| compound | space group | case | functional | remark | result |
|---|---|---|---|---|---|
| Ba2Zn2PAsO | Cm | (010) surface, 10.1 Å film | GAM | - | VBM depth below vacuum 3.7 eV |
| CoCu₆Al | No. 166 | (112̄0)-oriented surface, 6.0 Å film | hybrid DFT (HSE06) | - | near-Fermi-level density of states (DOS, window half-width ≈ 0.2 eV) 0.273 states/eV per atom; spin polarisation near the Fermi level -13.89 %; largest local magnetic moment (spin contribution) 1.974 Bohr magnetons |
| Heusler MnRh₂Al | - | (110)-oriented surface, 4.2 Å film | HISS | doubtful: it includes the strain energy of another functional's geometry | surface energy γ 2.1 J m⁻² |
| HfSbSe₄ | No. 12 | - | HSE06+D3(BJ) | - | calculated energy gap 0.0 eV |
| ZrNb3Al2C2 | P3m1 | (11-20) surface, 7.8 Å film | DFT (LDA) | - | electron work function 3.6 eV |
| In₂TeSe | No. 8 | ultrathin sheet, 2 layers | DFT (LDA) | - | me* 0.33 m₀ |
| YB₆ | No. 221 | tantalum-for-yttrium substitution, 1 in 4 | DFT (r2SCAN) | - | near-Fermi-level density of states (DOS, window half-width ≈ 0.4 eV) 0.162 states/eV per atom |
| Mg₂SeTe | No. 122 | (110)-oriented surface, 17.5 Å film | HISS | - | calculated energy gap 3.7 eV |
| Hf₂Se₃ | No. 9 | sulfur-for-selenium substitution (site 3 of 6), 1 in 24 | DFT (r2SCAN) | - | near-Fermi-level density of states (DOS, window half-width ≈ 0.4 eV) 0.418 states/eV per atom |
| stannite Cu2CdSnS4 | I-42m | Ge substituting for S, 1 in 16 | r2SCAN+D3(BJ)-ATM | doubtful: the moment doesn't fit the electron count, so bands are partly filled on this k-mesh | total magnetization of the cell 0.667 Bohr magnetons; largest local magnetic moment (spin contribution) 0.124 Bohr magnetons |
| La₂Al₄SnSi₃ | No. 38 | - | hybrid DFT (HSE06) | - | calculated energy gap 0.0 eV |
| ScZrP₂ | No. 166 | (112̄0)-oriented surface, 3.7 Å film | DFT (PBEsol) | doubtful | near-Fermi-level density of states (DOS, window half-width ≈ 0.2 eV) 0.503 states/eV per atom |
| Co2PtNi2 | I4/mmm | (110) surface, 7.3 Å film | r2SCAN+rVV10 | - | electron work function 4.9 eV |
| YbPdPb | No. 189 | zirconium-for-ytterbium substitution, 1 in 9 | hybrid DFT (HSE06) | doubtful | near-Fermi-level density of states (DOS, window half-width ≈ 0.4 eV) 0.424 states/eV per atom |
| NaBiHf₂O₆ | No. 12 | lutetium-for-hafnium substitution, 1 in 6 | DFT (r2SCAN) | - | total magnetization of the cell 1 Bohr magnetons; largest local magnetic moment (spin contribution) 0.272 Bohr magnetons |
| GaAl₃N₂P₂ | No. 8 | sulfur-for-nitrogen substitution (next to 3 Al and 1 Ga), 1 in 8 | rSCAN | doubtful: it includes the strain energy of another functional's geometry | ΔE_sub 0.2 eV |
| GeBiSbTe₄ | No. 6 | ultrathin sheet, 2 layers | hybrid DFT (HSE06) | doubtful | electron work function 5.5 eV |
| Ta3NbV2C3 | Cm | neutral C vacancy (next to 2 Nb, 3 Ta and 1 V), 27-atom cell, from the pure elements | rev-vdW-DF2 | doubtful: it includes the strain energy of another functional's geometry | formation enthalpy 2.8 eV |
| Hf₄PtS₁₀ | No. 12 | ultrathin sheet, 1 layer | vdW-DF-C09 | - | hole effective mass mh* harmonically averaged over directions 0.411 m₀ |
| Nb₇Mo | No. 139 | rhenium-for-molybdenum substitution, 1 in 4 | hybrid DFT (HSE06) | - | ΔE_sub -0.9 eV |
| Au₆CuSn₁₂ | No. 148 | (0001)-oriented surface, 7.6 Å film | hybrid DFT (HSE06) | doubtful: it includes the strain energy of another functional's geometry | surface energy γ 0.4 J m⁻² |
| In₅AlP₃As₃ | No. 1 | silicon-for-phosphorus substitution (site 3 of 3), 1 in 6 | DFT (r2SCAN) | - | a-axis length 4.155 Å; b 6.912 Å; lattice constant c 11.16 Å; average bond length at the dopant site (4 nearest neighbors) 2.534 Å; volumetric strain based on volume per atom 0.756 % |
| GaTaO₄ | No. 30 | neutral interstitial oxygen, 24-atom cell | DFT (r2SCAN) | - | largest host-atom relaxation distance 0.996 Å |
| Li2ZrCoCu2Al3 | Amm2 | - | hybrid DFT (HSE06) | - | calculated energy gap 0.0 eV |